Computed values

According to r2SCAN, La2YbNbO6 [P2_1/c, no. 14] has a mean atoms-in-molecules (AIM) basin volume for La of 18.6 Å³, a mean atoms-in-molecules (AIM) basin volume for Yb of 12.9 Å³, a mean atoms-in-molecules (AIM) basin volume for Nb of 10.3 Å³ and a mean atoms-in-molecules (AIM) basin volume for O of 13.5 Å³.
At the r2SCAN level, Cr3MnIr12 [P4/mmm, no. 123] shows a modulus of elasticity in shear of 210 GPa, an elastic modulus (E) of 513 GPa, a Poisson coefficient of 0.22, a mass density of 18.9 g/cm³, a bulk modulus of elasticity of 310 GPa and an A_U of 0.30.
At the r2SCAN level, Ca2Pd2Au3 [C2/m, no. 12] shows a C44 of 40.9 GPa, a C55 of 24.9 GPa, a C66 of 19.6 GPa, a C15 of -7.6 GPa, a C25 of 10.1 GPa and a C35 of 12.9 GPa.
At the r2SCAN level, NaSbCl2F4 [P4_2/m, no. 84] shows a 2p-projected electron count per F site in the occupied bands of 5.6 and a F 2p-band center vs. VBM (occupied states) of -2.83 eV.
According to r2SCAN, PdCu2Au9 [P4/mmm] has a density of electronic states at ε_F of 0.25 per eV per atom.
At the r2SCAN level, Ca2NiSi [Amm2, no. 38] shows a real dielectric function ε_1(633 nm) of 0.53 and an optical dielectric constant (imaginary part, 633 nm) of 12.
According to r²SCAN+U+rVV10, C14H28CoNa2O20 [P-1, no. 2] has a principal component of the electric field gradient at the sodium site of -0.66 ×10²¹ V/m², a (V_xx − V_yy)/V_zz at the Na site of 0.13, an unsigned quadrupole coupling constant (QCC) of Na of 1.66 MHz, a highest Na NQR frequency of 0.830 MHz, a principal component of the electric field gradient at the cobalt site of 10.2 ×10²¹ V/m² and a (V_xx − V_yy)/V_zz at the Co site of 0.81.
At the r2SCAN level, La3Ga4Al7 [C2/m, no. 12] shows an unscreened Drude plasma energy of 3.63 eV, a smallest principal Drude plasma energy ħω_p of 3.31 eV, a lowest plasmon energy of 13.71 eV, a −Re(ε)/Im(ε) at a wavelength of 633 nm of 0.26, a solar absorptance of an opaque sample of 33 % and a luminous transmittance of a 10 nm thick film of 16 %.
According to HSE06, Ca2ZrO4 [Pbam, no. 55] has a calculated E_g^dir of 5.47 eV and a calculated fundamental gap including spin–orbit effects of 5.47 eV.
At the r2SCAN level, Sr4IrAu [P4/mmm, no. 123] shows an unscreened Drude plasma energy of 1.61 eV, a smallest principal Drude plasma energy ħω_p of 1.53 eV, a lowest plasmon energy of 9.67 eV, a −Re(ε)/Im(ε) at a wavelength of 633 nm of 0.63, a solar absorptance of an opaque sample of 44 % and a luminous transmittance of a 10 nm thick film of 41 %.
At the r2SCAN level, Pd8Ga [I4/mmm, no. 139] shows an imaginary part of the interband dielectric function at 0.5 eV of 103, an imaginary part of the interband dielectric function at 0.75 eV of 51, an imaginary part of the interband dielectric function at 1 eV of 35, an imaginary part of the interband dielectric function at 1.25 eV of 28, an imaginary part of the interband dielectric function at 1.5 eV of 23 and an imaginary part of the interband dielectric function at 2 eV of 18.
According to r2SCAN, CaPdSi [Imm2, no. 44] has a spectral position of the reflectivity minimum of 420 nm and a reflectivity at the dip wavelength of 41 %.
At the r²SCAN + SOC level, ordered Sr0.5Ca0.5S [P6_3/mmc, no. 194] shows a valence-band spin splitting of 0.00 meV, a valence-band spin-splitting coefficient α of 0.00 eV Å, a conduction-band spin splitting Δ_c of 0.00 meV and a conduction-band spin-splitting coefficient α of 0.00 eV Å.
According to r2SCAN, Ba2CaPd9 [R-3m, no. 166] has a mean atoms-in-molecules (AIM) basin volume for Ba of 22.8 Å³, a mean atoms-in-molecules (AIM) basin volume for Ca of 14.4 Å³ and a mean atoms-in-molecules (AIM) basin volume for Pd of 19.7 Å³.
At the r2SCAN level, La3Co3Bi [P2_1/m, no. 11] shows an electronic density of states N(E_F) with SO coupling of 0.65 per eV per atom.
According to r²SCAN+rVV10, La4SnAsTe2 [P2/m, no. 10] has a real dielectric function ε_1(633 nm) of 6.7 and an optical dielectric constant (imaginary part, 633 nm) of 6.7.
According to r²SCAN+U+rVV10, ZnInVCl6 [C2, no. 5] has an effective electron mass at 5° to the [101] direction of 0.97 mₑ, an effective electron mass at 9° to the [10−1] direction of 5.5 mₑ and an electron effective mass along the b axis of 5.5 mₑ.
According to r2SCAN, LiMg2OsH7 [P6_3/mmc, no. 194] has an electron effective mass of 0.85 mₑ.
At the r2SCAN level, Ca2PdAg [P4/mmm] shows a K_0 of 49 GPa.
At the r2SCAN level, ScPd9Bi2 [P4/mmm, no. 123] shows a 450 nm reflectance of 61 %, a 550 nm reflectance of 63 %, a 633 nm reflectance of 62 % and a 650 nm reflectance of 61 %.
At the r²SCAN+rVV10 level, K2PaCl6 [C2/m, no. 12] shows a volume of 30.2 A^3/atom.
At the r2SCAN level, CsRuV2O8 [C2/m, no. 12] shows a hole effective mass along the b axis of 2.3 mₑ and an effective mass of holes in the a direction of 27 mₑ.
At the r2SCAN level, Na2NpN3 [C2/m, no. 12] shows a Np–N nearest-neighbor distance of 2.00 angstrom and a Na–N nearest-neighbor distance of 2.42 angstrom.
At the r²SCAN+U+rVV10 level, LiCrBr4 [P2/m, no. 10] shows a hole effective mass along the b axis of 0.59 mₑ and an effective hole mass along a direction 20° from the a axis of 31 mₑ.